{"compound": "amorphous ternary oxide containing indium and gallium in a mole ratio of 1 to 2", "system": "O atom (bonded to 1 In and 2 Ga; 2.85 Å from the defect) (the lower in coupling of 2 such) at an O vacancy holding two H (charge +2; as one H on metal and a hydroxyl; the missing O was bonded to 3 Ga; nearest metals Ga at 2.0 Å, Ga at 2.1 Å, Ga at 2.3 Å, Ga at 2.8 Å and Ga at 3.1 Å)", "method": "HSE06 on r²SCAN geometries", "remark": "such values missed their lab check; a learned potential made the glass", "C_Q(¹⁷O) [MHz]": 4.98}
{"compound": "amorphous ternary oxide containing gallium and zinc in a mole ratio of 5 to 1", "system": "O atom (bonded to 3 Ga; 2.70 Å from the defect) at an O vacancy (charge 0; the missing O was bonded to 3 Ga; nearest metals Ga at 1.4 Å, Ga at 1.6 Å, Ga at 2.6 Å, Ga at 3.3 Å and Ga at 3.3 Å)", "method": "HSE06 on r²SCAN geometries", "remark": "such values missed their lab check; a learned potential made the glass; includes a lasting rearrangement of the glass", "C_Q(¹⁷O) [MHz]": 3.93}
{"compound": "amorphous oxide with a metal composition of In:Ga:Zn = 5:1:3", "system": "O atom (bonded to 2 In and 2 Zn at 1.97 to 2.23 Å), defect-free, quenched sample 6", "method": "DFT-r2SCAN", "remark": "such values missed their lab check; a learned potential made the glass; the sign means little, as η is near 1", "C_Q(¹⁷O) [MHz]": 1.92, "quadrupolar asymmetry": 0.95}
{"compound": "amorphous ternary oxide containing indium and gallium in a mole ratio of 2 to 1", "system": "O atom (bonded to 1 In and 3 Ga; to 1 In and 2 Ga without the defect; 3.31 Å from the defect) at an O vacancy (charge +2; the missing O was bonded to 2 In and 1 Ga; nearest metals Ga at 2.6 Å, In at 2.6 Å, In at 2.8 Å, In at 3.2 Å and In at 3.4 Å)", "method": "LAK on r²SCAN geometries", "remark": "such values missed their lab check; a learned potential made the glass; includes a lasting rearrangement of the glass", "C_Q(¹⁷O) [MHz]": -2.97}
{"compound": "amorphous oxide with a metal composition of In:Ga:Zn = 1:4:1", "system": "O atom (bonded to 2 Ga and 1 Zn; 3.32 Å from the defect) at an O vacancy (charge +2; the missing O was bonded to 1 In, 1 Ga and 1 Zn; nearest metals Ga at 2.4 Å, Zn at 2.6 Å, In at 2.6 Å, Ga at 2.8 Å and Ga at 2.9 Å)", "method": "HSE06 on r²SCAN geometries", "remark": "such values missed their lab check; a learned potential made the glass; the sign means little, as η is near 1", "C_Q(¹⁷O) [MHz]": -5.74}
{"compound": "amorphous In-Zn oxide (In:Zn = 5:1)", "system": "O atom (bonded to 3 In; 3.14 Å from the defect) at interstitial H (charge -1; as a hydroxyl; nearest metals Zn at 2.4 Å, In at 2.6 Å, In at 2.9 Å, In at 3.0 Å and In at 3.0 Å)", "method": "HSE06 on r²SCAN geometries", "remark": "such values missed their lab check; a learned potential made the glass; the structure isn't a minimum in HSE06; it may ionize in a larger cell; metals trap two of the electrons, and in HSE06 such forms are almost never as stable as charge +1; includes a lasting rearrangement of the glass", "C_Q(¹⁷O) [MHz]": 5.48}
{"compound": "amorphous In-Ga-Zn oxide (In:Ga:Zn = 10:1:1)", "system": "O atom (bonded to 2 In and 1 Ga; to 3 In and 1 Ga without the defect; 2.56 Å from the defect) at an O vacancy (charge +2; the missing O was bonded to 3 In and 1 Ga; nearest metals Ga at 2.2 Å, In at 2.3 Å, In at 2.8 Å and Ga at 3.9 Å)", "method": "DFT-r2SCAN", "remark": "such values missed their lab check; a learned potential made the glass; includes a lasting rearrangement of the glass", "C_Q(¹⁷O) [MHz]": 5.13, "quadrupolar asymmetry": 0.69}
{"compound": "amorphous In-Ga-Zn oxide (In:Ga:Zn = 3:1:2)", "system": "O atom (bonded to 2 In, 1 Ga and 1 Zn; to 1 In, 2 Ga and 1 Zn without the defect; 1.47 Å from the defect) at an O vacancy (charge +2; the missing O was bonded to 2 In, 1 Ga and 1 Zn; nearest metals In at 1.9 Å, Ga at 2.0 Å, In at 2.6 Å, In at 2.9 Å and Zn at 3.2 Å)", "method": "DFT-r2SCAN", "remark": "such values missed their lab check; a learned potential made the glass; includes a lasting rearrangement of the glass", "C_Q(¹⁷O) [MHz]": 1.69, "quadrupolar asymmetry": 0.81}